Calculated properties

Within r²SCAN, Tm5Mg24 in I-43m, #217 is found to have a L* (CIELAB colour) of 88, an a* value of 4, a b* value of 1 and a chroma in the CIE L*a*b* colour space of 4.
Within r²SCAN, La2AuSn in Amm2, #38 is found to have an absorptive part ε_2 of the interband dielectric function averaged from 800 to 2500 nm of 24.
Within r2SCAN+rVV10, (NH4)2Cd3(SO4)3(OH)2·2H2O in Cmc21 is found to have an E_hull of 1 meV per atom, a cohesive energy per atom of 3.86 eV/atom and a calculated density of 3.33 g cm⁻³.
Sr6Bi3O in Cmc21, #36 was studied in r2SCAN+rVV10, where its ħω_p equals 1.57 eV, its rms band velocity at the Fermi level equals 3.08 ×10⁵ m/s, its ρ_0 × λ equals 65.6 ×10⁻¹⁶ Ω m², its lowest plasma frequency ω_p equals 1.04 eV, its ω_p,max equals 2.20 eV and its product of bulk resistivity and mean free path (ρ_0λ) along the optimal axis equals 34.7 ×10⁻¹⁶ Ω m².
Ta4BTe5 in C2/m was studied in r²SCAN, where its n(Ta 5d) per atom summed over filled states equals 4.0, its DOS-weighted average of E − E_F over occupied Ta 5d states equals -2.96 eV, its n(B 2p) per atom summed over filled states equals 2.7, its DOS-weighted average of E − E_F over occupied B 2p states equals -3.66 eV, its n(Te 5s) per atom summed over filled states equals 1.8 and its DOS-weighted average of E − E_F over occupied Te 5s states equals -11.65 eV.
Rb4HCl3 in Cmmm was studied in r2SCAN+rVV10 shifted to the HSE06 gap, where its long-wavelength limit of the optical refractive index n_∞ equals 1.56, its clamped-ion dielectric permittivity ε(∞) equals 2.43, its index of refraction at 589 nm equals 1.58, its zero-frequency electronic birefringence Δn(0) equals 0.000, its birefringence at 589 nm equals 0.000 and its ν_d equals 34.
Within r²SCAN, BaAgRu2O8 in C2/m, #12 is found to have a calculated density of 4.73 g cm⁻³.
Cs2PbCuCl5 in Cmc21, #36 was studied in r2SCAN+rVV10, where its Cu–Cl nearest-neighbor distance equals 2.23 Å, its Pb–Cl nearest-neighbor distance equals 2.71 Å and its Cs–Cl nearest-neighbor distance equals 3.39 Å.